Simulation summary

r²SCAN+rVV10 predicts that a free-standing (11-20) film of 7 cation layers cut from hexagonal (P-3m1) La2O3 (indexed on a 3.9 × 3.9 × 6.1 Å cell, bare) (remark: not checked against measurements) has a surface stress σ$_{s}$ parallel to the 6.08 Å side of the cell (+ tensile, − compressive) of -0.25 N/m, a surface stress f$_{⊥}$ (perpendicular to the 6.08 Å cell edge, positive for tension) of 1.53 N/m and a magnitude of the surface shear stress along the 6.08 Å cell edge of 1.07 N/m.